| Crystal | Space group | System | Method | Result |
|---|---|---|---|---|
| Bi2CaMgRb2 | P-4m2 | - | LDA (VWN) | directionally averaged hole effective mass (harmonic mean) 0.692 m_0 |
| cobalt oxyfluoride | P4_12_12 | spins up-down-up-down | GGA-PBEsol | near-Fermi-level density of states (DOS, window half-width ≈ 0.4 eV) 0.759 states/eV per atom; maximum atom-resolved spin moment 1.730 μB; total energy relative to the calculation initialised with parallel magnetic moments -21.88 meV per Co atom |
| Ag4MgTi | Cmmm | +0.75% uniaxial strain along [100] | r2SCAN+SOC | near-Fermi-level density of states (DOS, window half-width ≈ 0.2 eV) 0.448 states/eV per atom |
| BaMgZn2 | R3m | +1% uniaxial strain along [0001] | r²SCAN | mean transverse normal strain -0.135 % |